First-principles data

According to HSE06 hybrid DFT, interstitial Os in diamond cubic Si [Fd-3m] (charge -1, spin 1/2, about D2d symmetry, nucleus: Si with 4 Si at 2.35 to 2.36 Å, 4.48 Å from the atom with the most spin, mean of 4 alike) (remark: the isotropic part lacks core polarization) has a weakest principal silicon-29 hyperfine coupling of 3.16 MHz, an intermediate-magnitude principal value of the ²⁹Si hyperfine tensor of 3.71 MHz and a ²⁹Si A-tensor eigenvalue of greatest magnitude of 3.86 MHz.